Task: estimate the r²SCAN result for BaAu7As (Pmmn).
Answer: G-modulus 18 GPa and Young's modulus E 52 GPa

Task: estimate the r²SCAN result for AlTi2N (P63/mmc, No. 194).
Answer: mean atomic volume 13.1 A^3/atom

Q: What does r2SCAN+rVV10 give for AuNa3S2 (R-3c, No. 167)?
A: The bulk elastic modulus is 33 GPa.

Q: What does PBE give for W3BeB (P4/nmm)?
A: The magnetic moment per atom is 0.00 μB/atom.